Computed values

PoSe3 (001) in Im-3m, 14.7 Å thick film; HSE06; density of states within about 0.2 eV of the Fermi level: 0.481 states/eV per atom
MnCoGa2 in I4/mmm, neutral Co vacancy defect (VCo), 32 atoms per supercell, pure elements as reference; r2SCAN (remark: doubtful: it relaxed to a cell whose proportions differ from the given one's by over 8%); formation energy: 0.83 eV
Gd3InO6 in R-3, In-site Zr (ZrIn) (site 2 of 2), 1 out of 4; PBEsol; net spin moment of the cell: 83.07 μB; largest spin moment on one atom: 6.806 μB
α-cristobalite GeO2 (001) in P41212, 5.4 Å thick film; r2SCAN+D3(BJ) (remark: doubtful: it includes the strain energy of another functional's geometry); surface energy: 1.81 J/m2
Ag3Te in P63/mmc, (0001) surface, 9.5 Å film; PBEsol; work function: 4.32 eV
InGaAl2S4Se2 in Cm; HSE06+D3; calculated band gap: 2.42 eV
Fr6H2Br3F in Cm; HSE06; density: 5.144 g/cm³; mean distance to the nearest neighbour: 3.325 Å; lattice constant a: 25.68 Å; lattice constant b: 4.902 Å; lattice constant c: 8.733 Å; β of the conventional cell: 110.1 °
TaCu2 (11-20) in P6/mmm, 4.2 Å thick film; r2SCAN+SOC; surface energy: 2.19 J/m2
RbSb (010) in P21/c, 17.9 Å thick film; WC (remark: doubtful: it includes the strain energy of another functional's geometry); surface energy: 0.37 J/m2
RuIr3Si2 in Pmc21, Ir-site Au (AuIr) (next to 6 Ir, 2 Ru and 5 Si), 1 out of 12; r2SCAN; density of states within about 0.4 eV of the Fermi level: 0.465 states/eV per atom
Hf6RuGa2 in P-62m; HSE06; density of states within about 0.4 eV of the Fermi level: 0.728 states/eV per atom
FeB-type TiSi in Pnma; r2SCAN+D3(BJ)-ATM; density of states within about 0.4 eV of the Fermi level: 0.364 states/eV per atom
ordered InAs0.4Sb0.6 (11-20) in R-3m, 8.2 Å thick film; PBEsol; mean distance to the nearest neighbour: 2.790 Å; distance between the film's outermost nuclei: 7.766 Å; shortest distance between two atoms: 2.638 Å
CdBiSb (11-20) in P3m1, 8.5 Å thick film; PBEsol; mean distance to the nearest neighbour: 2.892 Å; distance between the film's outermost nuclei: 6.976 Å; shortest distance between two atoms: 2.827 Å
KNaO in Cmmm; HSE06; calculated band gap: 2.02 eV
MgPb2S2Se in P-3m1, neutral Pb-on-S antisite, 24-atom cell, from the pure elements; HSE06 (remark: doubtful: it includes the strain energy of another functional's geometry); formation energy: 3.92 eV